First-principles data

gas-phase dissociative ionization e⁻ + HfEtCl2 → HfCl2⁺ + C2H5 + 2 e⁻
functional: B2GP-PLYP-D3(BJ)//ωB97X-D3(BJ)
remark: not checked against measurements
thermodynamic energy threshold E_thr at 0 K: 10.37 eV

isolated system of one neutral lanthanum atom and one neutral gold atom, different orbitals for different spins, lowest state found
functional: scalar-relativistic MP2
remark: unlike r2SCAN's
difference between the numbers of majority- and minority-spin electrons at 2.2 Å: 0.00
difference between the numbers of majority- and minority-spin electrons at 2.4 Å: 0.00